Computed values

OH-terminated amorphous HfO₂ (6.7 OH nm⁻²), reaction [C6H5N]H* + Hf(NMe2)4 → [C6H5N]Hf(NMe2)3* + HNMe2 (Hf(NMe2)4 = tetrakis(dimethylamido)hafnium) at a full inhibitor layer of aniline (bound by aniline + OH* → C6H6N* + H2O; 4.2 per nm²), 1.19 nm² cell / r²SCAN+rVV10 (remark: an unconfirmed saddle; one patch of a glass that a learned potential made) / Bader charge of the reacting H atom at the transition state 0.46 e / Bader charge of the reacting Hf atom at the transition state 2.42 e
amorphous SiO2 with 4.1 OH per nm², reaction O-H* + Ru(acac)3 → O-Ru(acac)2* + Hacac (Ru(acac)3 = tris(acetylacetonato)ruthenium) at a full inhibitor layer of acetic acid (bound by AcOH + OH* → C2H3O2* + H2O; 3.4 per nm²), 1.45 nm² cell / r²SCAN+rVV10 (remark: an unconfirmed saddle; one patch of a glass that a learned potential made; the slab has a lower form) / Bader charge of the reacting H atom at the transition state 0.68 e / Bader charge of the reacting Ru atom at the transition state 1.66 e